{"compound": "L12 PdCu3", "space_group": "Pm-3m, no. 221", "method": "r2SCAN", "computed band gap [eV]": 0.00, "experiment": "PdCu3 (Fm-3m): band gap = 0 eV (a metal, no gap)"}